First-principles data

* C30H32N2 (space group P-1): r2SCAN+rVV10 theoretical bandgap 3.70 eV
* Ni7GaSb2 (space group I4/mmm): r²SCAN reflectance at a wavelength of 450 nm 50 %, reflectance at a wavelength of 550 nm 63 %, reflectance at a wavelength of 633 nm 67 %, reflectance at a wavelength of 650 nm 68 %